Computed values

Compound	Method	Remark	Result
cubic BP (111)B covered by hexagonal K₃Bi (0001)	r2SCAN+rVV10	-	work of separation 1.71 J/m²; shortest distance across 2.64 Å; interface dipole -3.69 eV
Fm-3m ThP(100) on Pm-3m YPt3(100)	r2SCAN+rVV10	-	work of separation 3.43 J/m²; shortest distance across 2.53 Å; contact potential -2.42 eV
tetragonal Ga₂AsP (100) [zincblende (110)] covered by rhombohedral Ni₃S₂ (01-12)	r2SCAN+rVV10	this method failed a lab check: work of separation	work of separation 2.04 J/m²
I41/amd Sn(110) on I41/amd MoB(001)	r2SCAN+rVV10	-	work of separation 2.03 J/m²; shortest distance across 2.33 Å; contact potential -0.10 eV
cubic ScS (100) covered by tetragonal Pd₄S (001)	r2SCAN+rVV10	-	work of separation 2.81 J/m²; shortest distance across 2.37 Å; contact potential 2.03 eV
cubic PtSn₂ (111) covered by trigonal Ti₆O (0001)	r2SCAN+rVV10	-	work of separation 2.65 J/m²; shortest distance across 2.60 Å; contact potential 0.12 eV
rock-salt TbAs (100) covered by rock-salt HoAs (100)	r2SCAN+rVV10	-	work of separation 1.87 J/m²; shortest distance across 2.88 Å; contact potential 0.06 eV
P63/mcm Y5Ge3(0001) on P63/mmc InSe(0001)	r2SCAN+rVV10	this method failed a lab check: work of separation	work of separation 2.29 J/m²